Calculated properties

formula & space group & experiment & theory & result \\
\hline
fergusonite LaNbO4 & C2/c & - & DFT (PBEsol) & net magnetization 0.00 μ_B/atom \\
Al$_2$SnTe$_4$ & P4/n, #85 & - & r2SCAN+rVV10 & average volume per atom 31.8 A^3/atom \\
Sr6Mn3O11 & Immm & - & r2SCAN+U & maximum magnetic moment on an individual atom 3.15 Bohr magnetons; J$_s$ 0.00 T; energy of the lowest non-ferromagnetic order relative to the ferromagnetic state -50 meV per magnetic atom \\
cubic CsClO4 & F-43m & CsClO4 (Pnma): density 3.33 g/cm³ (277 K) & r2SCAN meta-GGA & density 3.13 g/cm³; energy relative to competing phases 32 meV per atom; E$_{coh}$ 2.96 eV/atom \\
K$_2$BiRuO$_6$ & R-3, #148 & - & r2SCAN meta-GGA & density 5.11 g/cm³; E$_{coh}$ 4.04 eV/atom \\
LiMo2O4 & P4122 & - & r2SCAN+U & density 5.23 g/cm³; energy relative to competing phases 34 meV per atom \\
Ag2YBiS4 & R-3m & - & r2SCAN+rVV10 & average volume per atom 21.4 A^3/atom \\
RbPt2S3 & P-3m1 & - & r2SCAN meta-GGA & formation energy from the elements -0.82 eV/atom \\
BaPb$_2$Cl$_6$ & P-62m, #189 & - & G0W0 with spin-orbit coupling & calculated band-gap energy 4.53 eV \\
Mn$_3$FeGaS$_6$ & P6$_3$, #173 & - & r2SCAN meta-GGA & calculated minimum direct band gap 0.90 eV \\
RbMnCl$_3$ & Pm-3m, #221 & Néel temperature 112.5 K (cubic, high-pressure phase) & r2SCAN+U+rVV10 fit to orders, Monte Carlo & T_N (fit to magnetic configurations) 103 K \\
Li2TiO3 & Immm & - & r2SCAN meta-GGA & net magnetization 0.00 μ_B/atom \\